Calculated properties

Formula & Space group & Theory & Formation enthalpy [eV/atom] & lab value \\
\hline
tetragonal Pa$_{2}$NiGa$_{4}$Bi$_{2}$ & I4/mmm & r²SCAN & -0.33 & - \\
monoclinic Sr$_{5}$Ni$_{3}$Ga$_{2}$O$_{14}$ & C2 & r²SCAN & -2.15 & - \\
triclinic BeNiF$_{6}$ & P1 & r2SCAN+rVV10 & -2.32 & - \\
Cs2ThB6O12 & R-3 & r2SCAN+rVV10 & -2.82 & - \\
CaYPd6 & Pmma & r²SCAN & -0.70 & - \\
orthorhombic KMgCl$_{3}$ & - & r2SCAN+rVV10 & -2.27 & - \\
NaYTe2 & R-3m & r²SCAN & -1.59 & - \\
Zr2Rh2In & P4/mbm & r²SCAN & -0.79 & - \\
rhombohedral AgCdInS$_{3}$ & R3m & r²SCAN & -0.59 & - \\
triclinic LiPbP$_{3}$O$_{9}$ & P$\bar{1}$ & HSE & -2.20 & - \\
Cs2Ba8Pt3Au7 & Amm2 & GGA-PBE & -0.67 & - \\
orthorhombic Ag$_{2}$GeS$_{3}$ & Cmc2$_{1}$ & r²SCAN & -0.30 & formation enthalpy -198 kJ/mol (298 K, EMF) \\
monoclinic PbInF$_{7}$ & P2$_{1}$/c & r2SCAN+rVV10 & -2.41 & - \\
hexagonal LaPd$_{2}$ & P6/mmm & GGA-PBE & -0.74 & - \\
YWTc2 & Fm-3m & r2SCAN+rVV10 & 0.08 & - \\
GeSi9C10 & Cm & r²SCAN & -0.23 & - \\
tetragonal La$_{2}$SnSb$_{3}$ & P$\bar{4}$m2 & r2SCAN+rVV10 & -0.90 & - \\
rhombohedral GaAlS$_{3}$ & R$\bar{3}$m & HSE06+D3 & -1.01 & - \\
K2NiF4-type Sr$_{2}$HfO$_{4}$ & - & r²SCAN & -3.43 & - \\
ScCu4Sn & F-43m & r²SCAN & -0.20 & - \\
wolframite-type ScTaO$_{4}$ & - & r2SCANh & -3.51 & - \\
trigonal IrGaGe$_{3}$ & P3$_{1}$21 & r²SCAN & -0.17 & - \\
tetragonal LaMgSnSb & P4/nmm & r2SCAN+rVV10 & -0.80 & - \\
BaPdAl & P63/mmc & r²SCAN & -0.54 & - \\